Simulation summary

[revPBE] GeBi2Te4, ultrathin sheet, uniaxial ΔL/L_0 = +0.5% along the in-plane direction orthogonal to a shortest lattice vector (remark: doubtful): E_vac − E_VBM = 4.61 eV
[r2SCAN] Al4TeSe2S, ultrathin sheet (remark: doubtful): E_vac − E_VBM = 5.73 eV
[PBEsol] In2TeSe, ultrathin sheet (remark: doubtful): E_vac − E_VBM = 5.62 eV
[r2SCAN] H2CdO2, ultrathin sheet: E_vac − E_VBM = 4.67 eV
[PBEsol] InGaTe2, ultrathin sheet (remark: doubtful): E_vac − E_VBM = 5.37 eV
[r2SCAN] germanium(II) selenide (GeSe), ultrathin sheet: E_vac − E_VBM = 4.29 eV
[HSE06@PBE] ZrPtSe4, ultrathin sheet: E_vac − E_VBM = 5.29 eV
[TPSS] GeSb2Se2Te2, sheet, +0.75% biaxial strain in its plane (remark: doubtful): E_vac − E_VBM = 5.79 eV
[PBEsol] InGaSSe, ultrathin sheet, -0.5% in-plane biaxial strain: E_vac − E_VBM = 6.09 eV
[PBEsol] Mo2S3Se, ultrathin sheet (remark: doubtful): E_vac − E_VBM = 5.97 eV
[HSE06+D3(BJ)] Al2NCl, ultrathin sheet, +3% in-plane biaxial strain: E_vac − E_VBM = 5.93 eV
[BLYP] Bi2SeTe2, ultrathin sheet: E_vac − E_VBM = 5.38 eV